When a neutral Te atom on P's site in H-passivated GaP(001) with a 2×2 reconstruction (1 H/dimer, cell area 1.18 nm²) is calculated with rev-vdW-DF2//r2SCAN+rVV10 (remark: r2SCAN+rVV10 missed its lab check; includes a rearrangement of the surface), the segregation energy from the ninth atomic layer to the top atomic layer (a covered site) (negative if favourable) is -0.74 eV.